Computed values

a-InGaZnO (In:Ga:Zn = 3:2:1), O atom (neighbours Ga at 1.89 Å (which has 4 O), Zn at 1.93 Å (4 O), In at 2.09 Å (6 O)), pristine structure from quench run 5, 1 eV line broadening, absolute energy scale set by the measured peak of ZnO
functional: r²SCAN with half a core hole
remark: not checked against measurements; a learned potential made the glass
peak cross-section of the O K-edge absorption (1st of 4 peaks): 1.18 Mb
peak cross-section of the O K-edge absorption (2nd of 4 peaks): 0.90 Mb
peak cross-section of the O K-edge absorption (3rd of 4 peaks): 0.79 Mb
peak cross-section of the O K-edge absorption (4th of 4 peaks): 0.81 Mb

amorphous In-Ga-Zn oxide (In:Ga:Zn = 10:1:1), O atom (neighbours Ga at 1.90 Å (which has 4 O), In at 2.15 Å (5 O), In at 2.17 Å (5 O)), defect-free, quenched sample 7, 1 eV broadening, energy scale calibrated to ZnO's measured peak
functional: r²SCAN with a full core hole
remark: not checked against measurements; a learned potential made the glass
peak cross-section of the O K-edge absorption (1st of 3 peaks): 0.98 Mb
peak cross-section of the O K-edge absorption (2nd of 3 peaks): 0.89 Mb
peak cross-section of the O K-edge absorption (3rd of 3 peaks): 0.40 Mb

amorphous Ga-Zn oxide (Ga:Zn = 1:5), O atom (neighbours Zn at 1.83 Å (which has 3 O), Zn at 1.89 Å (5 O), Zn at 1.94 Å (4 O); 3.22 Å from the defect) at an O vacancy (charge +2; the missing O was bonded to 4 Zn; nearest metals Zn at 2.3 Å, Zn at 2.7 Å, Zn at 2.8 Å, Zn at 3.4 Å and Zn at 3.7 Å), 1 eV broadening, energy scale calibrated to ZnO's measured peak
functional: r²SCAN with half a core hole
remark: not checked against measurements; a learned potential made the glass
peak cross-section of the O K-edge absorption (1st of 4 peaks): 0.67 Mb
peak cross-section of the O K-edge absorption (2nd of 4 peaks): 1.05 Mb
peak cross-section of the O K-edge absorption (3rd of 4 peaks): 0.67 Mb
peak cross-section of the O K-edge absorption (4th of 4 peaks): 0.51 Mb

amorphous InGaZnO4 with a low mass density of 4.75 g cm⁻³, O atom (neighbours Ga at 1.80 Å (which has 4 O), In at 2.17 Å (5 O), In at 2.29 Å (5 O)), pristine structure from quench run 6, 1 eV line broadening, absolute energy scale set by the measured peak of ZnO
functional: LAK with a full core hole on r²SCAN geometries
remark: not checked against measurements; a learned potential made the glass
peak cross-section of the O K-edge absorption (1st of 4 peaks): 0.97 Mb
peak cross-section of the O K-edge absorption (2nd of 4 peaks): 0.57 Mb
peak cross-section of the O K-edge absorption (3rd of 4 peaks): 0.73 Mb
peak cross-section of the O K-edge absorption (4th of 4 peaks): 0.40 Mb

indium zinc oxide (amorphous, 1 In per 2 Zn), O atom (neighbours Zn at 1.83 Å (which has 3 O), Zn at 2.07 Å (4 O), Zn at 2.08 Å (4 O), Zn at 2.09 Å (4 O); 2.38 Å from the defect) at an O vacancy (charge +2; the missing O was bonded to 1 In and 3 Zn; nearest metals Zn at 2.1 Å, Zn at 2.3 Å, In at 2.6 Å, Zn at 2.9 Å and Zn at 2.9 Å), 1 eV smearing, energy calibration from the experimental ZnO peak position
functional: LAK with a full core hole on r²SCAN geometries
remark: not checked against measurements; a learned potential made the glass
peak cross-section of the O K-edge absorption (1st of 4 peaks): 0.84 Mb
peak cross-section of the O K-edge absorption (2nd of 4 peaks): 0.85 Mb
peak cross-section of the O K-edge absorption (3rd of 4 peaks): 0.71 Mb
peak cross-section of the O K-edge absorption (4th of 4 peaks): 0.52 Mb

indium gallium oxide (amorphous, 2 In per 1 Ga), O atom (neighbours Ga at 2.02 Å (which has 5 O), Ga at 2.02 Å (5 O), In at 2.11 Å (5 O), In at 2.36 Å (6 O); 3.03 Å from the defect) at an O vacancy (charge 0; the missing O was bonded to 2 In and 2 Ga; nearest metals In at 1.8 Å, Ga at 1.8 Å, In at 2.1 Å, Ga at 2.3 Å and Ga at 3.7 Å), 1 eV smearing, energy calibration from the experimental ZnO peak position
functional: r²SCAN with half a core hole
remark: not checked against measurements; a learned potential made the glass
peak cross-section of the O K-edge absorption (1st of 3 peaks): 0.96 Mb
peak cross-section of the O K-edge absorption (2nd of 3 peaks): 0.85 Mb
peak cross-section of the O K-edge absorption (3rd of 3 peaks): 0.96 Mb

amorphous In-Zn oxide (In:Zn = 2:1), O atom (neighbours Zn at 1.92 Å (which has 4 O), In at 2.07 Å (6 O), In at 2.09 Å (5 O)), defect-free, quenched sample 4, 1 eV broadening, energy scale calibrated to ZnO's measured peak
functional: LAK with a full core hole on r²SCAN geometries
remark: not checked against measurements; a learned potential made the glass
peak cross-section of the O K-edge absorption (1st of 3 peaks): 0.74 Mb
peak cross-section of the O K-edge absorption (2nd of 3 peaks): 0.93 Mb
peak cross-section of the O K-edge absorption (3rd of 3 peaks): 0.38 Mb

a-InGaZnO (In:Ga:Zn = 4:2:3), O atom (neighbours Ga at 1.90 Å (which has 4 O), Zn at 1.96 Å (4 O), In at 2.13 Å (5 O), Zn at 2.14 Å (4 O); 2.1 Å from the defect) at an O vacancy (charge +2; the missing O was bonded to 1 Ga and 2 Zn; nearest metals Zn at 2.0 Å, Ga at 2.1 Å, Zn at 2.3 Å, In at 3.5 Å and Ga at 3.6 Å), 1 eV smearing, energy calibration from the experimental ZnO peak position
functional: LAK with a full core hole on r²SCAN geometries
remark: not checked against measurements; a learned potential made the glass
peak cross-section of the O K-edge absorption (1st of 3 peaks): 1.11 Mb
peak cross-section of the O K-edge absorption (2nd of 3 peaks): 0.62 Mb
peak cross-section of the O K-edge absorption (3rd of 3 peaks): 0.55 Mb

indium gallium oxide (amorphous, 1 In per 5 Ga), O atom (neighbours Ga at 1.85 Å (which has 4 O), Ga at 1.87 Å (5 O), Ga at 1.93 Å (5 O)), pristine structure from quench run 3, 1 eV line broadening, absolute energy scale set by the measured peak of ZnO
functional: r²SCAN with a full core hole
remark: not checked against measurements; a learned potential made the glass
peak cross-section of the O K-edge absorption (1st of 2 peaks): 0.95 Mb
peak cross-section of the O K-edge absorption (2nd of 2 peaks): 1.16 Mb

gallium zinc oxide (amorphous, 2 Ga per 1 Zn), O atom (neighbours Ga at 1.85 Å (which has 4 O), Ga at 1.85 Å (4 O), Zn at 2.02 Å (4 O)), pristine structure from quench run 4, 1 eV line broadening, absolute energy scale set by the measured peak of ZnO
functional: LAK with a full core hole on r²SCAN geometries
remark: not checked against measurements; a learned potential made the glass
peak cross-section of the O K-edge absorption (1st of 3 peaks): 1.01 Mb
peak cross-section of the O K-edge absorption (2nd of 3 peaks): 0.95 Mb
peak cross-section of the O K-edge absorption (3rd of 3 peaks): 0.41 Mb

a-InGaZnO (In:Ga:Zn = 1:2:1), O atom (of a hydroxyl; neighbours Ga at 1.90 Å (which has 4 O), Ga at 1.95 Å (5 O); H at 0.967 Å; 0.97 Å from the defect) at interstitial H (charge +1; as a hydroxyl; nearest metals Ga at 2.4 Å, Ga at 2.5 Å, Zn at 2.9 Å, In at 3.1 Å and Ga at 3.2 Å), 1 eV smearing, energy calibration from the experimental ZnO peak position
functional: LAK with a full core hole on r²SCAN geometries
remark: not checked against measurements; a learned potential made the glass
peak cross-section of the O K-edge absorption (1st of 2 peaks): 1.42 Mb
peak cross-section of the O K-edge absorption (2nd of 2 peaks): 0.52 Mb

a-InGaZnO (In:Ga:Zn = 3:1:1), O atom (neighbours Ga at 1.90 Å (which has 4 O), In at 2.15 Å (5 O), In at 2.32 Å (6 O), In at 2.32 Å (6 O); 2.04 Å from the defect) at an O vacancy (charge +2; the missing O was bonded to 2 In and 1 Ga; nearest metals Ga at 1.8 Å, In at 2.0 Å, In at 2.5 Å, In at 3.4 Å and Zn at 3.5 Å), 1 eV smearing, energy calibration from the experimental ZnO peak position
functional: r²SCAN with half a core hole
remark: not checked against measurements; a learned potential made the glass; includes a lasting rearrangement of the glass
peak cross-section of the O K-edge absorption (1st of 3 peaks): 1.33 Mb
peak cross-section of the O K-edge absorption (2nd of 3 peaks): 0.83 Mb
peak cross-section of the O K-edge absorption (3rd of 3 peaks): 0.91 Mb

gallium zinc oxide (amorphous, 1 Ga per 2 Zn), O atom (neighbours Zn at 1.86 Å (which has 3 O), Zn at 1.95 Å (4 O), Zn at 1.96 Å (4 O), Zn at 2.08 Å (4 O)), pristine structure from quench run 6, 1 eV line broadening, absolute energy scale set by the measured peak of ZnO
functional: LAK with a full core hole on r²SCAN geometries
remark: not checked against measurements; a learned potential made the glass
peak cross-section of the O K-edge absorption (1st of 3 peaks): 1.11 Mb
peak cross-section of the O K-edge absorption (2nd of 3 peaks): 0.40 Mb
peak cross-section of the O K-edge absorption (3rd of 3 peaks): 0.43 Mb

indium gallium oxide (amorphous, 1 In per 2 Ga), O atom (neighbours Ga at 1.85 Å (which has 4 O), Ga at 1.93 Å (5 O), Ga at 1.93 Å (5 O); 3.09 Å from the defect) at an O vacancy (charge 0; the missing O was bonded to 3 Ga; nearest metals Ga at 1.6 Å, Ga at 1.7 Å, Ga at 2.3 Å, Ga at 2.9 Å and Ga at 3.1 Å), 1 eV smearing, energy calibration from the experimental ZnO peak position
functional: r²SCAN with a full core hole
remark: not checked against measurements; a learned potential made the glass
peak cross-section of the O K-edge absorption (1st of 3 peaks): 1.01 Mb
peak cross-section of the O K-edge absorption (2nd of 3 peaks): 0.63 Mb
peak cross-section of the O K-edge absorption (3rd of 3 peaks): 0.51 Mb

a-InGaZnO (In:Ga:Zn = 2:3:1), O atom (neighbours Ga at 1.80 Å (which has 5 O), In at 2.03 Å (6 O), In at 2.11 Å (6 O); 3.92 Å from the defect) at an O vacancy (charge 0; the missing O was bonded to 1 In, 1 Ga and 2 Zn; nearest metals Ga at 1.3 Å, Zn at 1.8 Å, Zn at 1.9 Å, In at 2.4 Å and In at 3.3 Å), 1 eV smearing, energy calibration from the experimental ZnO peak position
functional: r²SCAN with half a core hole
remark: not checked against measurements; a learned potential made the glass
peak cross-section of the O K-edge absorption (1st of 2 peaks): 1.29 Mb
peak cross-section of the O K-edge absorption (2nd of 2 peaks): 0.44 Mb

indium zinc oxide (amorphous, 5 In per 1 Zn), O atom (neighbours In at 2.09 Å (which has 5 O), In at 2.13 Å (5 O), In at 2.20 Å (6 O), In at 2.28 Å (5 O)), pristine structure from quench run 2, 1 eV line broadening, absolute energy scale set by the measured peak of ZnO
functional: r²SCAN with a full core hole
remark: not checked against measurements; a learned potential made the glass
peak cross-section of the O K-edge absorption (1st of 2 peaks): 1.09 Mb
peak cross-section of the O K-edge absorption (2nd of 2 peaks): 0.91 Mb

a-InGaZnO (In:Ga:Zn = 1:3:6), O atom (neighbours Ga at 1.80 Å (which has 4 O), Zn at 1.91 Å (4 O), Zn at 1.92 Å (5 O); 3.78 Å from the defect) at an O vacancy (charge 0; the missing O was bonded to 2 Ga and 1 Zn; nearest metals Ga at 1.0 Å, Ga at 2.0 Å, Zn at 2.4 Å, Zn at 3.1 Å and Zn at 3.6 Å), 1 eV smearing, energy calibration from the experimental ZnO peak position
functional: r²SCAN with a full core hole
remark: not checked against measurements; a learned potential made the glass
peak cross-section of the O K-edge absorption (1st of 2 peaks): 1.20 Mb
peak cross-section of the O K-edge absorption (2nd of 2 peaks): 0.34 Mb

a-InGaZnO (In:Ga:Zn = 2:2:1), O atom (neighbours Ga at 1.89 Å (which has 4 O), Zn at 2.00 Å (4 O), Ga at 2.03 Å (5 O), In at 2.24 Å (6 O)), pristine structure from quench run 7, 1 eV line broadening, absolute energy scale set by the measured peak of ZnO
functional: LAK with a full core hole on r²SCAN geometries
remark: not checked against measurements; a learned potential made the glass
peak cross-section of the O K-edge absorption (1st of 3 peaks): 1.22 Mb
peak cross-section of the O K-edge absorption (2nd of 3 peaks): 0.75 Mb
peak cross-section of the O K-edge absorption (3rd of 3 peaks): 0.45 Mb

a-InGaZnO (In:Ga:Zn = 1:4:1), O atom (neighbours Ga at 1.87 Å (which has 4 O), Ga at 1.92 Å (5 O), Ga at 1.94 Å (4 O), In at 2.62 Å (6 O)), pristine structure from quench run 2, 1 eV line broadening, absolute energy scale set by the measured peak of ZnO
functional: r²SCAN with a full core hole
remark: not checked against measurements; a learned potential made the glass
peak cross-section of the O K-edge absorption (1st of 2 peaks): 1.36 Mb
peak cross-section of the O K-edge absorption (2nd of 2 peaks): 1.16 Mb

a-InGaZnO (In:Ga:Zn = 5:1:6), O atom (of a hydroxyl; neighbours Zn at 1.98 Å (which has 4 O), Zn at 2.00 Å (4 O), In at 2.20 Å (5 O); H at 1.007 Å; 1.01 Å from the defect) at interstitial H (charge +1; as a hydroxyl; nearest metals Zn at 2.4 Å, Zn at 2.4 Å, In at 2.6 Å, Ga at 2.7 Å and In at 2.9 Å), 1 eV smearing, energy calibration from the experimental ZnO peak position
functional: r²SCAN with half a core hole
remark: not checked against measurements; a learned potential made the glass
peak cross-section of the O K-edge absorption (1st of 2 peaks): 1.18 Mb
peak cross-section of the O K-edge absorption (2nd of 2 peaks): 1.33 Mb

a-InGaZnO (In:Ga:Zn = 1:3:2), O atom (neighbours Ga at 1.89 Å (which has 4 O), Zn at 1.93 Å (3 O), Ga at 1.96 Å (5 O); 2.99 Å from the defect) at an O vacancy (charge 0; the missing O was bonded to 2 Ga and 1 Zn; nearest metals Ga at 1.5 Å, Ga at 1.6 Å, Zn at 1.9 Å, Ga at 3.5 Å and Zn at 3.5 Å), 1 eV smearing, energy calibration from the experimental ZnO peak position
functional: LAK with a full core hole on r²SCAN geometries
remark: not checked against measurements; a learned potential made the glass
peak cross-section of the O K-edge absorption (1st of 4 peaks): 1.18 Mb
peak cross-section of the O K-edge absorption (2nd of 4 peaks): 0.94 Mb
peak cross-section of the O K-edge absorption (3rd of 4 peaks): 0.70 Mb
peak cross-section of the O K-edge absorption (4th of 4 peaks): 0.40 Mb

am-Ga2O3, O atom (neighbours Ga at 1.83 Å (which has 4 O), Ga at 1.89 Å (5 O), Ga at 2.14 Å (5 O); 1.59 Å from the defect) at an O vacancy (charge +2; the missing O was bonded to 3 Ga; nearest metals Ga at 1.4 Å, Ga at 2.0 Å, Ga at 2.3 Å, Ga at 2.7 Å and Ga at 3.3 Å), 1 eV smearing, energy calibration from the experimental ZnO peak position
functional: r²SCAN with a full core hole
remark: not checked against measurements; a learned potential made the glass
peak cross-section of the O K-edge absorption (1st of 4 peaks): 0.92 Mb
peak cross-section of the O K-edge absorption (2nd of 4 peaks): 0.98 Mb
peak cross-section of the O K-edge absorption (3rd of 4 peaks): 0.60 Mb
peak cross-section of the O K-edge absorption (4th of 4 peaks): 0.45 Mb

indium zinc oxide (amorphous, 1 In per 5 Zn), O atom (neighbours Zn at 1.92 Å (which has 4 O), Zn at 1.94 Å (4 O), Zn at 2.04 Å (4 O), Zn at 2.11 Å (5 O)), pristine structure from quench run 5, 1 eV line broadening, absolute energy scale set by the measured peak of ZnO
functional: LAK with a full core hole on r²SCAN geometries
remark: not checked against measurements; a learned potential made the glass
peak cross-section of the O K-edge absorption (1st of 2 peaks): 1.04 Mb
peak cross-section of the O K-edge absorption (2nd of 2 peaks): 0.43 Mb

a-InGaZnO (In:Ga:Zn = 2:1:3), O atom (neighbours In at 2.15 Å (which has 6 O), In at 2.18 Å (6 O), In at 2.22 Å (6 O), In at 2.28 Å (5 O)), pristine structure from quench run 3, 1 eV line broadening, absolute energy scale set by the measured peak of ZnO
functional: r²SCAN with half a core hole
remark: not checked against measurements; a learned potential made the glass
peak cross-section of the O K-edge absorption (1st of 5 peaks): 0.94 Mb
peak cross-section of the O K-edge absorption (2nd of 5 peaks): 1.08 Mb
peak cross-section of the O K-edge absorption (3rd of 5 peaks): 0.80 Mb
peak cross-section of the O K-edge absorption (4th of 5 peaks): 0.81 Mb
peak cross-section of the O K-edge absorption (5th of 5 peaks): 0.49 Mb

amorphous In2O3, O atom (neighbours In at 2.00 Å (which has 4 O), In at 2.13 Å (6 O), In at 2.14 Å (6 O); 2.74 Å from the defect) at an O vacancy (charge +2; the missing O was bonded to 4 In; nearest metals In at 2.3 Å, In at 2.5 Å, In at 2.5 Å, In at 2.7 Å and In at 3.7 Å), 1 eV broadening, energy scale calibrated to ZnO's measured peak
functional: LAK with a full core hole on r²SCAN geometries
remark: not checked against measurements; a learned potential made the glass
peak cross-section of the O K-edge absorption (1st of 5 peaks): 0.93 Mb
peak cross-section of the O K-edge absorption (2nd of 5 peaks): 0.50 Mb
peak cross-section of the O K-edge absorption (3rd of 5 peaks): 0.53 Mb
peak cross-section of the O K-edge absorption (4th of 5 peaks): 0.49 Mb
peak cross-section of the O K-edge absorption (5th of 5 peaks): 0.43 Mb

a-InGaZnO (In:Ga:Zn = 1:1:2), O atom (neighbours Zn at 1.89 Å (which has 4 O), Zn at 2.04 Å (5 O), Zn at 2.09 Å (4 O), Zn at 2.10 Å (4 O)), pristine structure from quench run 6, 1 eV line broadening, absolute energy scale set by the measured peak of ZnO
functional: LAK with a full core hole on r²SCAN geometries
remark: not checked against measurements; a learned potential made the glass
peak cross-section of the O K-edge absorption (1st of 3 peaks): 1.19 Mb
peak cross-section of the O K-edge absorption (2nd of 3 peaks): 1.22 Mb
peak cross-section of the O K-edge absorption (3rd of 3 peaks): 0.43 Mb

a-InGaZnO (In:Ga:Zn = 5:1:3), O atom (of a hydroxyl; neighbours Zn at 2.20 Å (which has 5 O), In at 2.25 Å (6 O), In at 2.32 Å (5 O), In at 2.46 Å (6 O); H at 0.975 Å; 0.98 Å from the defect) at interstitial H (charge +1; as a hydroxyl; nearest metals Zn at 2.6 Å, In at 2.6 Å, In at 2.7 Å, In at 2.7 Å and In at 2.8 Å), 1 eV smearing, energy calibration from the experimental ZnO peak position
functional: LAK with a full core hole on r²SCAN geometries
remark: not checked against measurements; a learned potential made the glass
peak cross-section of the O K-edge absorption (1st of 2 peaks): 1.04 Mb
peak cross-section of the O K-edge absorption (2nd of 2 peaks): 1.10 Mb

gallium zinc oxide (amorphous, 1 Ga per 1 Zn), O atom (neighbours Ga at 1.81 Å (which has 4 O), Zn at 1.91 Å (4 O), Zn at 1.91 Å (4 O)), pristine structure from quench run 6, 1 eV line broadening, absolute energy scale set by the measured peak of ZnO
functional: LAK with a full core hole on r²SCAN geometries
remark: not checked against measurements; a learned potential made the glass
peak cross-section of the O K-edge absorption (1st of 4 peaks): 0.97 Mb
peak cross-section of the O K-edge absorption (2nd of 4 peaks): 0.75 Mb
peak cross-section of the O K-edge absorption (3rd of 4 peaks): 0.61 Mb
peak cross-section of the O K-edge absorption (4th of 4 peaks): 0.47 Mb

amorphous In-Ga oxide (In:Ga = 3:1), O atom (neighbours Ga at 1.84 Å (which has 4 O), In at 2.16 Å (6 O), In at 2.18 Å (6 O), In at 2.52 Å (6 O)), defect-free, quenched sample 5, 1 eV broadening, energy scale calibrated to ZnO's measured peak
functional: r²SCAN with half a core hole
remark: not checked against measurements; a learned potential made the glass
peak cross-section of the O K-edge absorption (1st of 3 peaks): 1.19 Mb
peak cross-section of the O K-edge absorption (2nd of 3 peaks): 1.09 Mb
peak cross-section of the O K-edge absorption (3rd of 3 peaks): 0.65 Mb